Simulation summary

| Crystal | Symmetry | Theory | Remark | Top optical phonon [cm-1] |
|---|---|---|---|---|
| rhombohedral ordered PbS0.5Se0.5 | R-3m, rhombohedral | DFT (LDA) | without LO-TO splitting | 197 |